Relaxed structures from a DFT study of a neutral Al atom on Si's site in Br-covered Si(001)-2×1

They can include metastable forms and reference structures, such as a clean host or a free molecule. Learned potentials proposed many of the starting structures, and made any amorphous part.

A slab (AlBr16H32Si223, net moment 1 μB), relaxed in r2SCAN+rVV10 with the first 64 atoms held:
272
Lattice="15.3748 0 0 0 15.3748 0 0 0 32.5" pbc="T T F"
H 1.133 1.922 6
H 2.711 1.922 6
H 4.977 1.922 6
H 6.554 1.922 6
H 8.82 1.922 6
H 10.398 1.922 6
H 12.664 1.922 6
H 14.242 1.922 6
H 1.133 5.766 6
H 2.711 5.766 6
H 4.977 5.766 6
H 6.554 5.766 6
H 8.82 5.766 6
H 10.398 5.766 6
H 12.664 5.766 6
H 14.242 5.766 6
H 1.133 9.609 6
H 2.711 9.609 6
H 4.977 9.609 6
H 6.554 9.609 6
H 8.82 9.609 6
H 10.398 9.609 6
H 12.664 9.609 6
H 14.242 9.609 6
H 1.133 13.453 6
H 2.711 13.453 6
H 4.977 13.453 6
H 6.554 13.453 6
H 8.82 13.453 6
H 10.398 13.453 6
H 12.664 13.453 6
H 14.242 13.453 6
Si 0 1.922 6.968
Si 3.844 1.922 6.968
Si 7.687 1.922 6.968
Si 11.531 1.922 6.968
Si 0 5.766 6.968
Si 3.844 5.766 6.968
Si 7.687 5.766 6.968
Si 11.531 5.766 6.968
Si 0 9.609 6.968
Si 3.844 9.609 6.968
Si 7.687 9.609 6.968
Si 11.531 9.609 6.968
Si 0 13.453 6.968
Si 3.844 13.453 6.968
Si 7.687 13.453 6.968
Si 11.531 13.453 6.968
Si 0 0 8.327
Si 3.844 0 8.327
Si 7.687 0 8.327
Si 11.531 0 8.327
Si 0 3.844 8.327
Si 3.844 3.844 8.327
Si 7.687 3.844 8.327
Si 11.531 3.844 8.327
Si 0 7.687 8.327
Si 3.844 7.687 8.327
Si 7.687 7.687 8.327
Si 11.531 7.687 8.327
Si 0 11.531 8.327
Si 3.844 11.531 8.327
Si 7.687 11.531 8.327
Si 11.531 11.531 8.327
Si 1.922 0.001 9.681
Si 5.766 0 9.687
Si 9.609 0 9.681
Si 13.453 0 9.687
Si 1.922 3.844 9.681
Si 5.766 3.844 9.688
Si 9.609 3.844 9.682
Si 13.453 3.844 9.688
Si 1.922 7.688 9.682
Si 5.766 7.688 9.688
Si 9.609 7.688 9.682
Si 13.453 7.688 9.688
Si 1.922 11.53 9.681
Si 5.766 11.531 9.688
Si 9.609 11.531 9.681
Si 13.453 11.531 9.687
Si 1.922 1.922 11.038
Si 5.765 1.922 11.049
Si 9.609 1.922 11.038
Si 13.454 1.922 11.048
Si 1.922 5.766 11.037
Si 5.765 5.766 11.048
Si 9.609 5.766 11.038
Si 13.453 5.766 11.048
Si 1.922 9.609 11.038
Si 5.765 9.61 11.048
Si 9.609 9.609 11.038
Si 13.453 9.609 11.048
Si 1.922 13.453 11.033
Si 5.765 13.453 11.048
Si 9.609 13.453 11.036
Si 13.454 13.453 11.048
Si 0.007 1.922 12.402
Si 3.838 1.923 12.402
Si 7.694 1.922 12.402
Si 11.525 1.922 12.401
Si 0.007 5.765 12.401
Si 3.837 5.766 12.401
Si 7.694 5.766 12.401
Si 11.525 5.766 12.401
Si 0.006 9.609 12.403
Si 3.837 9.61 12.402
Si 7.694 9.609 12.401
Si 11.525 9.609 12.402
Si 0.008 13.452 12.399
Si 3.835 13.454 12.398
Si 7.694 13.453 12.4
Si 11.524 13.453 12.4
Si 3.831 -0.001 13.759
Si 7.697 -0.001 13.76
Si 11.522 -0.001 13.76
Si 0.012 3.844 13.76
Si 3.833 3.845 13.76
Si 7.697 3.844 13.761
Si 11.522 3.844 13.76
Si 0.012 7.686 13.761
Si 3.833 7.688 13.76
Si 7.697 7.687 13.76
Si 11.522 7.688 13.761
Si 0.013 11.532 13.759
Si 3.83 11.535 13.758
Si 7.697 11.532 13.76
Si 11.521 11.532 13.76
Si 0.014 15.372 13.758
Si 1.922 0.001 15.143
Si 9.61 0.001 15.14
Si 1.922 3.845 15.142
Si 5.765 3.846 15.097
Si 9.61 3.845 15.139
Si 13.455 3.844 15.097
Si 1.922 7.687 15.142
Si 5.764 7.688 15.097
Si 9.609 7.687 15.139
Si 13.454 7.686 15.097
Si 1.922 11.532 15.143
Si 5.762 11.537 15.093
Si 9.609 11.531 15.14
Si 13.455 11.535 15.095
Si 5.763 15.372 15.094
Si 13.457 15.37 15.093
Si 5.759 1.919 16.441
Si 13.462 1.916 16.438
Si 13.454 5.765 16.45
Si 5.758 9.616 16.439
Si 13.46 9.612 16.441
Si 1.922 1.924 16.51
Si 9.61 1.924 16.509
Si 1.923 5.766 16.512
Si 5.766 5.767 16.45
Si 9.609 5.766 16.511
Si 1.922 9.608 16.51
Si 9.609 9.608 16.509
Si 1.922 13.454 16.511
Si 5.765 13.454 16.452
Si 9.609 13.453 16.511
Si 13.454 13.452 16.452
Si 3.876 1.925 17.838
Si 7.648 1.921 17.825
Si 11.574 1.916 17.822
Si 15.344 1.924 17.838
Si 3.876 5.767 17.841
Si 7.656 5.768 17.837
Si 11.563 5.764 17.837
Si 15.344 5.766 17.84
Si 3.875 9.609 17.838
Si 7.645 9.616 17.823
Si 11.571 9.612 17.826
Si 15.344 9.608 17.838
Si 3.875 13.454 17.842
Si 7.658 13.455 17.84
Si 11.561 13.452 17.84
Si 15.344 13.454 17.841
Si 3.891 0.004 19.199
Si 7.642 0.008 19.201
Si 11.578 0.004 19.2
Si 15.328 0.003 19.198
Si 3.896 3.846 19.201
Si 7.64 3.838 19.193
Si 11.583 3.831 19.189
Si 15.325 3.844 19.2
Si 3.895 7.689 19.201
Si 7.637 7.7 19.191
Si 11.58 7.692 19.194
Si 15.324 7.687 19.2
Si 3.891 11.53 19.199
Si 7.642 11.529 19.201
Si 11.577 11.525 19.201
Si 15.328 11.529 19.198
Si 9.614 3.807 20.416
Si 9.606 7.731 20.417
Si 1.922 0.002 20.461
Si 9.61 0.003 20.463
Si 1.923 3.843 20.456
Si 1.922 7.689 20.456
Si 1.922 11.531 20.461
Si 9.609 11.533 20.463
Si 5.766 0.007 20.651
Si 13.453 0.004 20.65
Si 5.771 3.853 20.656
Si 13.45 3.85 20.655
Si 5.77 7.683 20.656
Si 13.449 7.681 20.656
Si 5.766 11.529 20.651
Si 13.453 11.528 20.651
Si 1.923 1.925 21.788
Si 9.612 1.93 21.798
Si 1.922 5.766 21.778
Si 1.922 9.608 21.787
Si 9.61 9.606 21.8
Si 1.922 13.454 21.787
Si 9.61 13.455 21.79
Al 9.611 5.766 21.856
Si 5.774 1.93 22.047
Si 13.447 1.927 22.046
Si 5.773 9.607 22.048
Si 13.445 9.604 22.046
Si 5.766 13.455 22.038
Si 13.453 13.453 22.039
Si 5.754 5.768 22.069
Si 13.466 5.765 22.068
Si 0.096 1.925 23.276
Si 3.749 1.926 23.276
Si 7.791 1.945 23.291
Si 11.431 1.944 23.294
Si 0.115 5.766 23.268
Si 3.729 5.767 23.268
Si 0.095 9.608 23.276
Si 3.748 9.609 23.276
Si 7.789 9.593 23.294
Si 11.43 9.589 23.294
Si 0.097 13.454 23.278
Si 3.747 13.454 23.277
Si 7.784 13.457 23.276
Si 11.435 13.454 23.276
Si 7.708 5.772 23.364
Si 11.513 5.766 23.364
Si 0.716 0.003 24.487
Si 3.129 0.004 24.486
Si 8.403 0.008 24.485
Si 10.818 0.006 24.486
Si 0.717 3.846 24.488
Si 3.126 3.846 24.487
Si 8.397 3.868 24.535
Si 10.829 3.865 24.541
Si 0.716 7.687 24.487
Si 3.126 7.688 24.486
Si 8.395 7.672 24.539
Si 10.827 7.667 24.541
Si 0.715 11.53 24.486
Si 3.128 11.531 24.486
Si 8.402 11.532 24.486
Si 10.817 11.527 24.486
Br 3.865 0.001 26.581
Br 15.358 0.004 26.583
Br 3.877 3.85 26.576
Br 7.696 3.784 26.647
Br 15.341 3.851 26.576
Br 3.88 7.682 26.574
Br 15.342 7.684 26.576
Br 3.863 11.531 26.581
Br 15.356 11.531 26.582
Br 7.67 11.558 26.582
Br 11.549 11.551 26.582
Br 7.672 15.36 26.581
Br 11.551 15.357 26.581
Br 11.519 3.78 26.657
Br 7.701 7.762 26.654
Br 11.522 7.751 26.656

A slab (AlBr16H32Si223), relaxed in r2SCAN+rVV10 with the first 64 atoms held:
272
Lattice="15.3748 0 0 0 15.3748 0 0 0 32.5" pbc="T T F"
H 1.133 1.922 6
H 2.711 1.922 6
H 4.977 1.922 6
H 6.554 1.922 6
H 8.82 1.922 6
H 10.398 1.922 6
H 12.664 1.922 6
H 14.242 1.922 6
H 1.133 5.766 6
H 2.711 5.766 6
H 4.977 5.766 6
H 6.554 5.766 6
H 8.82 5.766 6
H 10.398 5.766 6
H 12.664 5.766 6
H 14.242 5.766 6
H 1.133 9.609 6
H 2.711 9.609 6
H 4.977 9.609 6
H 6.554 9.609 6
H 8.82 9.609 6
H 10.398 9.609 6
H 12.664 9.609 6
H 14.242 9.609 6
H 1.133 13.453 6
H 2.711 13.453 6
H 4.977 13.453 6
H 6.554 13.453 6
H 8.82 13.453 6
H 10.398 13.453 6
H 12.664 13.453 6
H 14.242 13.453 6
Si 0 1.922 6.968
Si 3.844 1.922 6.968
Si 7.687 1.922 6.968
Si 11.531 1.922 6.968
Si 0 5.766 6.968
Si 3.844 5.766 6.968
Si 7.687 5.766 6.968
Si 11.531 5.766 6.968
Si 0 9.609 6.968
Si 3.844 9.609 6.968
Si 7.687 9.609 6.968
Si 11.531 9.609 6.968
Si 0 13.453 6.968
Si 3.844 13.453 6.968
Si 7.687 13.453 6.968
Si 11.531 13.453 6.968
Si 0 0 8.327
Si 3.844 0 8.327
Si 7.687 0 8.327
Si 11.531 0 8.327
Si 0 3.844 8.327
Si 3.844 3.844 8.327
Si 7.687 3.844 8.327
Si 11.531 3.844 8.327
Si 0 7.687 8.327
Si 3.844 7.687 8.327
Si 7.687 7.687 8.327
Si 11.531 7.687 8.327
Si 0 11.531 8.327
Si 3.844 11.531 8.327
Si 7.687 11.531 8.327
Si 11.531 11.531 8.327
Si 1.922 0 9.682
Si 5.766 0 9.688
Si 9.609 0 9.682
Si 13.453 0 9.683
Si 1.922 3.844 9.682
Si 5.765 3.844 9.688
Si 9.609 3.844 9.683
Si 13.453 3.844 9.687
Si 1.922 7.687 9.682
Si 5.766 7.687 9.688
Si 9.609 7.688 9.682
Si 13.453 7.687 9.687
Si 1.922 11.531 9.683
Si 5.766 11.531 9.688
Si 9.609 11.531 9.683
Si 13.453 11.531 9.687
Si 1.922 1.921 11.038
Si 5.765 1.921 11.048
Si 9.608 1.922 11.039
Si 13.453 1.919 11.044
Si 1.922 5.765 11.038
Si 5.765 5.766 11.049
Si 9.609 5.766 11.039
Si 13.453 5.766 11.047
Si 1.922 9.609 11.039
Si 5.766 9.609 11.049
Si 9.609 9.61 11.039
Si 13.453 9.609 11.047
Si 1.923 13.453 11.039
Si 5.766 13.453 11.048
Si 9.608 13.453 11.039
Si 13.453 13.456 11.044
Si 0.004 1.918 12.398
Si 3.838 1.922 12.403
Si 7.692 1.922 12.404
Si 11.527 1.919 12.398
Si 0.005 5.765 12.402
Si 3.838 5.766 12.403
Si 7.693 5.766 12.403
Si 11.525 5.766 12.402
Si 0.006 9.609 12.402
Si 3.838 9.609 12.404
Si 7.693 9.609 12.403
Si 11.526 9.61 12.402
Si 0.004 13.456 12.399
Si 3.839 13.453 12.404
Si 7.692 13.453 12.404
Si 11.527 13.457 12.398
Si 0.01 -0.001 13.762
Si 3.834 0 13.763
Si 7.696 0 13.763
Si 11.521 0 13.762
Si 0.005 3.839 13.754
Si 3.834 3.844 13.761
Si 7.696 3.844 13.762
Si 11.526 3.84 13.754
Si 0.009 7.687 13.761
Si 3.834 7.688 13.763
Si 7.697 7.687 13.763
Si 11.522 7.688 13.761
Si 0.005 11.535 13.754
Si 3.835 11.531 13.762
Si 7.696 11.53 13.762
Si 11.526 11.536 13.754
Si 1.923 0 15.143
Si 5.765 0 15.104
Si 9.608 0 15.143
Si 13.453 0 15.101
Si 1.915 3.837 15.13
Si 5.765 3.848 15.104
Si 9.615 3.838 15.13
Si 13.452 3.843 15.099
Si 1.921 7.687 15.141
Si 5.765 7.687 15.103
Si 9.61 7.688 15.14
Si 13.453 7.687 15.101
Si 1.916 11.537 15.13
Si 5.766 11.527 15.104
Si 9.616 11.537 15.13
Si 13.454 11.531 15.099
Si 1.923 1.923 16.507
Si 5.765 1.924 16.453
Si 9.608 1.923 16.507
Si 13.453 1.922 16.45
Si 1.914 5.754 16.494
Si 5.765 5.769 16.458
Si 9.616 5.754 16.494
Si 13.453 5.765 16.451
Si 1.914 9.62 16.494
Si 5.766 9.606 16.458
Si 9.617 9.621 16.494
Si 13.453 9.61 16.451
Si 1.922 13.452 16.508
Si 5.765 13.451 16.453
Si 9.608 13.451 16.507
Si 13.453 13.452 16.451
Si 3.873 1.927 17.842
Si 7.656 1.927 17.842
Si 11.56 1.923 17.837
Si 15.345 1.924 17.837
Si 3.855 5.769 17.825
Si 7.675 5.769 17.825
Si 11.56 5.767 17.837
Si 15.344 5.768 17.837
Si 3.856 9.605 17.825
Si 7.676 9.606 17.825
Si 11.561 9.607 17.837
Si 15.345 9.607 17.837
Si 3.874 13.448 17.842
Si 7.657 13.448 17.842
Si 11.56 13.45 17.837
Si 15.346 13.451 17.837
Si 3.888 0 19.198
Si 7.642 0 19.197
Si 11.573 -0.001 19.192
Si 15.332 0.001 19.192
Si 11.575 3.845 19.197
Si 15.331 3.846 19.196
Si 3.892 3.853 19.2
Si 7.639 3.853 19.199
Si 3.847 7.688 19.169
Si 7.683 7.687 19.168
Si 11.586 7.687 19.204
Si 15.319 7.687 19.204
Si 3.891 11.522 19.199
Si 7.638 11.522 19.199
Si 11.574 11.528 19.196
Si 15.33 11.529 19.197
Si 1.91 7.687 20.449
Si 9.62 7.687 20.449
Si 1.921 0.001 20.463
Si 9.609 -0.001 20.463
Si 1.923 3.849 20.462
Si 9.607 3.848 20.462
Si 1.923 11.526 20.462
Si 9.608 11.525 20.461
Si 5.765 0 20.647
Si 13.452 0 20.636
Si 13.453 3.846 20.644
Si 13.452 7.687 20.645
Si 13.453 11.528 20.644
Si 5.765 3.843 20.658
Al 5.765 7.687 20.664
Si 5.765 11.531 20.658
Si 1.92 1.926 21.788
Si 9.611 1.924 21.788
Si 1.929 5.769 21.793
Si 9.602 5.768 21.793
Si 1.928 9.606 21.793
Si 9.6 9.605 21.793
Si 9.61 13.448 21.788
Si 1.919 13.45 21.788
Si 5.765 1.917 22.04
Si 13.453 1.919 22.029
Si 13.453 5.767 22.04
Si 13.452 9.608 22.04
Si 5.765 13.457 22.039
Si 13.452 13.455 22.029
Si 5.766 5.711 22.106
Si 5.764 9.663 22.106
Si 0.09 1.921 23.274
Si 3.744 1.927 23.279
Si 7.787 1.928 23.278
Si 11.441 1.921 23.274
Si 3.745 5.745 23.302
Si 7.786 5.745 23.302
Si 0.098 5.763 23.279
Si 11.433 5.764 23.278
Si 0.097 9.61 23.278
Si 3.744 9.629 23.302
Si 7.785 9.629 23.302
Si 11.432 9.61 23.278
Si 3.743 13.447 23.278
Si 7.786 13.447 23.279
Si 0.089 13.454 23.275
Si 11.44 13.453 23.274
Si 0.709 0 24.485
Si 3.121 0 24.482
Si 8.409 0 24.482
Si 10.822 0 24.484
Si 0.693 3.837 24.497
Si 3.098 3.834 24.512
Si 8.433 3.834 24.512
Si 10.839 3.838 24.497
Si 0.714 7.687 24.491
Si 3.128 7.687 24.495
Si 8.402 7.687 24.495
Si 10.816 7.687 24.491
Si 0.691 11.536 24.497
Si 3.097 11.541 24.511
Si 8.432 11.54 24.512
Si 10.837 11.537 24.497
Br 7.676 0.001 26.578
Br 11.552 -0.001 26.581
Br 15.355 0.003 26.582
Br 3.84 3.827 26.606
Br 7.69 3.826 26.605
Br 11.579 3.836 26.591
Br 15.328 3.838 26.591
Br 3.852 7.683 26.596
Br 7.679 7.688 26.597
Br 11.555 7.686 26.585
Br 15.35 7.69 26.586
Br 11.578 11.533 26.59
Br 15.326 11.535 26.591
Br 3.84 11.552 26.604
Br 7.691 11.55 26.605
Br 3.857 15.368 26.577

A slab (AlBr16H32Si223, net moment 0.9 μB), relaxed in r2SCAN+rVV10 with the first 64 atoms held:
272
Lattice="15.3748 0 0 0 15.3748 0 0 0 32.5" pbc="T T F"
H 1.133 1.922 6
H 2.711 1.922 6
H 4.977 1.922 6
H 6.554 1.922 6
H 8.82 1.922 6
H 10.398 1.922 6
H 12.664 1.922 6
H 14.242 1.922 6
H 1.133 5.766 6
H 2.711 5.766 6
H 4.977 5.766 6
H 6.554 5.766 6
H 8.82 5.766 6
H 10.398 5.766 6
H 12.664 5.766 6
H 14.242 5.766 6
H 1.133 9.609 6
H 2.711 9.609 6
H 4.977 9.609 6
H 6.554 9.609 6
H 8.82 9.609 6
H 10.398 9.609 6
H 12.664 9.609 6
H 14.242 9.609 6
H 1.133 13.453 6
H 2.711 13.453 6
H 4.977 13.453 6
H 6.554 13.453 6
H 8.82 13.453 6
H 10.398 13.453 6
H 12.664 13.453 6
H 14.242 13.453 6
Si 0 1.922 6.968
Si 3.844 1.922 6.968
Si 7.687 1.922 6.968
Si 11.531 1.922 6.968
Si 0 5.766 6.968
Si 3.844 5.766 6.968
Si 7.687 5.766 6.968
Si 11.531 5.766 6.968
Si 0 9.609 6.968
Si 3.844 9.609 6.968
Si 7.687 9.609 6.968
Si 11.531 9.609 6.968
Si 0 13.453 6.968
Si 3.844 13.453 6.968
Si 7.687 13.453 6.968
Si 11.531 13.453 6.968
Si 0 0 8.327
Si 3.844 0 8.327
Si 7.687 0 8.327
Si 11.531 0 8.327
Si 0 3.844 8.327
Si 3.844 3.844 8.327
Si 7.687 3.844 8.327
Si 11.531 3.844 8.327
Si 0 7.687 8.327
Si 3.844 7.687 8.327
Si 7.687 7.687 8.327
Si 11.531 7.687 8.327
Si 0 11.531 8.327
Si 3.844 11.531 8.327
Si 7.687 11.531 8.327
Si 11.531 11.531 8.327
Si 1.922 0 9.679
Si 5.766 0 9.688
Si 9.609 0 9.682
Si 13.453 0 9.688
Si 1.922 3.844 9.682
Si 5.765 3.844 9.688
Si 9.609 3.844 9.682
Si 13.453 3.844 9.688
Si 1.922 7.687 9.682
Si 5.766 7.687 9.688
Si 9.609 7.687 9.682
Si 13.453 7.688 9.688
Si 1.922 11.531 9.682
Si 5.766 11.531 9.688
Si 9.609 11.531 9.682
Si 13.453 11.531 9.688
Si 1.922 1.92 11.034
Si 5.766 1.922 11.048
Si 9.609 1.922 11.038
Si 13.452 1.922 11.048
Si 1.922 5.766 11.038
Si 5.766 5.766 11.049
Si 9.609 5.766 11.038
Si 13.452 5.766 11.049
Si 1.922 9.609 11.038
Si 5.766 9.609 11.049
Si 9.609 9.609 11.038
Si 13.452 9.609 11.049
Si 1.922 13.455 11.034
Si 5.767 13.453 11.049
Si 9.609 13.453 11.038
Si 13.452 13.453 11.048
Si 0.007 1.919 12.398
Si 3.836 1.92 12.398
Si 7.695 1.922 12.403
Si 11.523 1.923 12.403
Si 0.006 5.766 12.402
Si 3.837 5.766 12.402
Si 7.694 5.766 12.403
Si 11.524 5.767 12.404
Si 0.006 9.609 12.402
Si 3.838 9.609 12.403
Si 7.694 9.608 12.404
Si 11.525 9.609 12.404
Si 0.008 13.455 12.398
Si 3.837 13.456 12.399
Si 7.695 13.452 12.403
Si 11.524 13.453 12.403
Si 0.01 0 13.76
Si 3.833 0.001 13.76
Si 7.698 0 13.761
Si 11.521 0.001 13.761
Si 0.014 3.84 13.756
Si 3.829 3.841 13.755
Si 7.698 3.844 13.762
Si 11.52 3.845 13.762
Si 0.01 7.687 13.762
Si 3.834 7.688 13.762
Si 7.698 7.687 13.763
Si 11.52 7.688 13.764
Si 0.014 11.534 13.755
Si 3.83 11.535 13.756
Si 7.699 11.53 13.762
Si 11.52 11.531 13.762
Si 1.922 0 15.14
Si 5.765 0 15.099
Si 9.609 0 15.142
Si 13.453 0 15.099
Si 1.921 3.843 15.14
Si 5.76 3.838 15.09
Si 13.457 3.838 15.091
Si 9.609 3.85 15.146
Si 1.922 7.687 15.143
Si 5.767 7.687 15.102
Si 9.609 7.687 15.145
Si 13.452 7.688 15.102
Si 1.922 11.532 15.14
Si 5.762 11.536 15.091
Si 9.61 11.525 15.146
Si 13.459 11.537 15.09
Si 5.764 1.922 16.448
Si 13.454 1.922 16.448
Si 5.759 5.755 16.44
Si 13.459 5.755 16.441
Si 5.76 9.619 16.441
Si 13.459 9.62 16.44
Si 5.764 13.453 16.448
Si 13.454 13.453 16.448
Si 1.922 1.921 16.508
Si 9.609 1.924 16.508
Si 1.922 5.764 16.509
Si 9.609 5.771 16.52
Si 1.922 9.611 16.509
Si 9.61 9.604 16.52
Si 1.922 13.454 16.508
Si 9.609 13.451 16.509
Si 3.874 1.922 17.837
Si 7.655 1.925 17.837
Si 11.562 1.924 17.838
Si 15.344 1.922 17.837
Si 3.874 5.766 17.837
Si 7.642 5.77 17.833
Si 11.576 5.77 17.833
Si 15.343 5.766 17.837
Si 3.875 9.608 17.837
Si 7.643 9.605 17.833
Si 11.577 9.605 17.832
Si 15.344 9.609 17.837
Si 11.563 13.45 17.837
Si 3.875 13.453 17.837
Si 7.656 13.451 17.837
Si 15.344 13.453 17.837
Si 3.891 0 19.197
Si 7.641 0.001 19.195
Si 11.577 -0.001 19.195
Si 15.327 0 19.197
Si 3.89 3.844 19.196
Si 7.642 3.847 19.197
Si 11.576 3.846 19.198
Si 15.329 3.844 19.196
Si 3.877 7.687 19.2
Si 7.579 7.688 19.18
Si 11.639 7.687 19.18
Si 15.341 7.687 19.2
Si 3.889 11.531 19.196
Si 7.642 11.529 19.197
Si 11.577 11.527 19.197
Si 15.329 11.531 19.195
Si 1.922 0 20.459
Si 9.609 -0.001 20.455
Si 1.922 3.844 20.459
Si 9.609 3.827 20.464
Si 1.922 7.687 20.457
Al 9.61 7.686 20.46
Si 1.922 11.531 20.458
Si 9.61 11.547 20.463
Si 5.767 0 20.648
Si 13.451 0 20.648
Si 5.765 3.845 20.646
Si 13.453 3.844 20.646
Si 5.742 7.687 20.642
Si 13.477 7.687 20.641
Si 5.765 11.53 20.646
Si 13.454 11.53 20.646
Si 1.922 1.922 21.786
Si 9.609 1.908 21.793
Si 9.609 5.694 21.838
Si 1.921 5.766 21.785
Si 1.921 9.608 21.784
Si 9.608 9.68 21.838
Si 1.921 13.453 21.786
Si 9.609 13.466 21.793
Si 5.767 1.924 22.041
Si 13.451 1.923 22.041
Si 5.767 5.765 22.041
Si 13.451 5.764 22.041
Si 5.767 9.61 22.041
Si 13.451 9.609 22.041
Si 5.767 13.452 22.04
Si 13.451 13.45 22.041
Si 0.097 1.922 23.276
Si 3.747 1.922 23.276
Si 7.785 1.928 23.283
Si 11.433 1.928 23.282
Si 7.775 5.744 23.301
Si 11.443 5.743 23.301
Si 0.097 5.764 23.274
Si 3.746 5.764 23.274
Si 0.097 9.61 23.274
Si 3.747 9.611 23.273
Si 7.775 9.63 23.301
Si 11.442 9.629 23.3
Si 7.785 13.446 23.283
Si 11.433 13.446 23.282
Si 0.096 13.452 23.276
Si 3.747 13.452 23.276
Si 0.716 0 24.486
Si 3.128 0 24.486
Si 8.401 0 24.487
Si 10.817 -0.001 24.487
Si 0.716 3.844 24.487
Si 3.127 3.844 24.487
Si 8.399 3.839 24.527
Si 10.82 3.838 24.527
Si 0.715 7.687 24.483
Si 3.128 7.687 24.483
Si 8.402 7.687 24.479
Si 10.816 7.686 24.479
Si 0.716 11.53 24.487
Si 3.127 11.53 24.486
Si 8.398 11.536 24.527
Si 10.819 11.535 24.526
Br 3.863 0.001 26.581
Br 11.548 -0.001 26.584
Br 15.357 0 26.582
Br 3.865 3.843 26.581
Br 7.674 3.795 26.628
Br 11.543 3.795 26.628
Br 15.353 3.845 26.581
Br 3.867 7.689 26.577
Br 7.683 7.686 26.584
Br 11.537 7.687 26.582
Br 15.353 7.687 26.579
Br 3.866 11.529 26.58
Br 15.354 11.532 26.582
Br 7.676 11.578 26.628
Br 11.545 11.578 26.627
Br 7.673 15.373 26.585
